{"formula": "Al segregated at the Σ9 (114)[11̄0] symmetric tilt grain boundary in fcc Cu", "case": "solute on the roomiest Cu site, 1.08 nm² of boundary per solute atom", "xc": "r²SCAN", "remark": "this method missed its lab check", "energy of the segregated solute minus that of the solute on a substitutional site in bulk Cu [eV]": -0.09}
{"formula": "Ti at the Cu(111)/β-Si₃N₄(0001) coincidence interface", "case": "solute substitution for Cu at a distance of 0.7 Å from the interface plane, one solute per 0.50 nm², 9:1 surface-cell coincidence, 0° rotation, strain on Si₃N₄ -0.3% and -0.3%", "xc": "r²SCAN", "remark": "not checked against measurements; an idealized interface, with no sites tried inside the Si3N4", "energy of the segregated solute minus that of the solute on a substitutional site in bulk Cu [eV]": -0.85}
{"formula": "Mg at the Cu/TaN coincidence phase boundary, (111) plane of Cu against the N-terminated (0001) plane of WC-type TaN", "case": "1 solute per 0.66 nm², 4:3 surface unit cell match, twist angle 30°, TaN strain -0.6% and -0.6%", "xc": "PBEsol", "remark": "not checked against measurements; an idealized interface, with no sites tried inside the TaN", "lowest segregation energy, referenced to a substitutional site in bulk Cu (negative values favour segregation) [eV]": -1.09}
{"formula": "Zn atom at the Cu/Ta₂N coincidence interface with Cu(111) parallel to Ta-terminated trigonal Ta₂N(0001)", "case": "1 solute per 0.72 nm², 13:9 surface unit cell match, twist angle 13.9°, Ta₂N strain -1.2% and -1.2%", "xc": "RPBE", "remark": "not checked against measurements; an idealized interface, with no sites tried inside the Ta2N", "lowest segregation energy, referenced to a substitutional site in bulk Cu (negative values favour segregation) [eV]": -0.06}
{"formula": "Ni at the coincidence interface between Cu(111) and bcc Ta(110)", "case": "one solute atom per 0.78 nm², with Ta strained 3.1% and -2.7% to fit a 14:10 surface-cell match at 10.2° rotation", "xc": "PBEsol", "remark": "not checked against measurements; an idealized interface, with no sites tried inside the Ta", "lowest segregation energy, referenced to a substitutional site in bulk Cu (negative values favour segregation) [eV]": -0.28}
{"formula": "S at the Cu(111)/C-terminated 3C-SiC(1̄1̄1̄) coincidence interface", "case": "1 solute per 0.72 nm², 13:9 surface unit cell match, twist angle 13.9°, SiC strain -1.4% and -1.4%", "xc": "r²SCAN", "remark": "not checked against measurements; an idealized interface, with no sites tried inside the SiC", "lowest segregation energy, referenced to a substitutional site in bulk Cu (negative values favour segregation) [eV]": -1.04}